Simulation summary

ScGaO3 (R3c), on the lattice of ScAlO3 by DFT-PBEsol => mean distance to the nearest neighbour 1.913 Å, mean distance from the Ga site to its 6 nearest neighbours 1.954 Å
I1 Na2 O8 P1 (#143) by DFT-PBEsol (remark: doubtful) => mean distance to the nearest neighbour 1.756 Å, lattice constant c 10.63 Å, mean distance from the I site to its 4 nearest neighbours 1.782 Å